Computed values

Crystal & Case & Functional & Remark & Result \\
\hline
amorphous phase of In-Ga-Zn-O with 3:1:1 cation stoichiometry & nearest metal to an H on metal at an O vacancy holding one H (charge +1) & LAK ΔSCF on r²SCAN geometries & not checked against measurements; a learned potential made the glass & scatter (1σ) of the core-level Zn 2p binding-energy shift (over 6 sites where that is Zn) 0.25 eV \\
amorphous phase of In-Ga-Zn-O with 1:3:6 cation stoichiometry & nearest metal to an H on metal at an O vacancy holding one H (charge -1; with two electrons trapped on metals) & LAK ΔSCF on r²SCAN geometries & not checked against measurements; a learned potential made the glass; some sites may ionize in a larger cell; some sites include a lasting rearrangement of the glass; most sites are probably less stable than at charge +1 & scatter (1σ) of the core-level Zn 2p binding-energy shift (over 16 sites where that is Zn) 0.27 eV \\